Formula & Space group & Case & Method & Remark & Result \\
\hline
amorphous SiO$_{2}$ surface with OH at an areal density of 4.1 nm⁻² & - & O atom (in ClOP; bonded to P; accepting 2 H bonds from O) of the adsorbed product of the step O-H* + O-POCl2* → (O)2POCl* + HCl (earlier: POCl3 binds at O-H and loses Cl as HCl), θ = 0.69 nm⁻² & HSE06 ΔSCF on r2SCAN+rVV10 geometries & not checked against measurements; one small patch, and a learned potential made the glass; the surface is metastable, as it has a lower form; the product may have lower forms & O 1s BE shift (reference: O attached to P in POCl$_{3}$ vapor) -0.19 eV \\
amorphous Ga-Zn oxide (Ga:Zn = 1:2) & - & O atom (neighbours Ga at 1.83 Å (which has 5 O), Zn at 1.86 Å (4 O), Zn at 2.01 Å (4 O); 2.68 Å from the defect) at an O vacancy holding one H (charge -1; as H on metal; the missing O was bonded to 4 Zn; nearest metals Zn at 1.7 Å, Zn at 2.0 Å, Zn at 2.3 Å, Zn at 2.7 Å and Zn at 3.3 Å) & LAK ΔSCF on r2SCAN geometries & not checked against measurements; a learned potential made the glass; it may ionize in a larger cell; metals trap two of the electrons, and in HSE06 such forms are almost never as stable as charge +1; includes a lasting rearrangement of the glass; without the cell's charged background, about 0.2 eV higher per unit of positive charge & O 1s core-level shift (CLS) from the mean O binding energy in the pristine film -0.26 eV \\
HfO$_{2}$ on Si(110) with an interfacial SiO$_{2}$ layer & - & O atom (bonded to 1 H at 1.00 Å, 1 Si at 1.70 Å and 1 Hf at 2.26 Å; bonded to the added H; at the SiO2/HfO2 interface nearest the channel's lower face) at interstitial H (charge +1; 0.2 Å into the amorphous SiO2 from the SiO2/HfO2 interface nearest the channel's lower face) in a stack & PBEsol ΔSCF on HSE06 geometries & atoms' shifts narrowly missed their lab check; one small model of the interface & O 1s binding energy shift with respect to the average peak position within the amorphous SiO$_{2}$ on top of the channel without the defect 1.21 eV; initial-state effect on the O 1s core-level shift relative to the mean O 1s line of pristine amorphous SiO$_{2}$ on the channel's upper face 1.16 eV; final-state part of the O 1s CLS referenced to the defect-free amorphous SiO$_{2}$ mean line on the channel's upper face 0.05 eV \\
monoclinic HfO2 & P21/c & Si on Hf's site next to Y on Hf's site, charge -1, atom: O with 1 Si at 1.64 Å, 1 Hf at 2.22 Å and 1 Y at 2.33 Å, 1.6 Å from the defect & PBEsol ΔSCF on r2SCAN geometries & such values missed their lab check & O 1s BE shift referenced to the same crystallographic site in the pristine host 0.36 eV; O 1s core-level shift with respect to the site-averaged pristine bulk value 0.12 eV \\
amorphous oxide of In and Zn in the atomic ratio 2:1 & - & O atom (neighbours Zn at 1.89 Å (which has 4 O), In at 2.12 Å (5 O), Zn at 2.13 Å (5 O), In at 2.32 Å (6 O)), quenched sample no. 7, free of defects & HSE06 ΔSCF on r2SCAN geometries & not checked against measurements; a learned potential made the glass & O 1s core-level shift (CLS) from the mean O binding energy in the pristine film 0.33 eV \\
amorphous 3:2:1 indium-gallium-zinc oxide & - & O atom (of a hydroxyl; neighbours Ga at 1.92 Å (which has 5 O), In at 2.21 Å (6 O); H at 0.968 Å; 0.97 Å from the defect) at interstitial H (charge -1; as a hydroxyl; nearest metals Ga at 2.4 Å, In at 2.8 Å, Zn at 2.9 Å, Zn at 3.0 Å and Ga at 3.6 Å) & LAK ΔSCF on r2SCAN geometries & a learned potential made the glass; it may ionize in a larger cell; metals trap two of the electrons, and in HSE06 such forms are almost never as stable as charge +1; includes a lasting rearrangement of the glass; without the cell's charged background, about 0.2 eV higher per unit of positive charge & O 1s core-level shift (CLS) from the mean O binding energy in the pristine film 1.75 eV \\
amorphous HfO2 on amorphous In2O3 & - & O atom (bonded to 3 Hf at 2.06 to 2.40 Å; 1.9 Å from the defect's centre; 1.6 Å into the amorphous HfO2 from the interface) at an O vacancy (charge +2; at the interface) in a stack & PBEsol ΔSCF on HSE06 geometries & atoms' shifts narrowly missed their lab check; one small model of the interface; includes a wider rearrangement of the stack & ΔE$_{B}$(O 1s) relative to the same atom in the defect-free system 0.72 eV; initial-state component of the O 1s CLS vs. the same atom in the defect-free cell 0.90 eV; contribution of final-state screening to the oxygen 1s XPS shift compared with the same atom without the defect -0.18 eV \\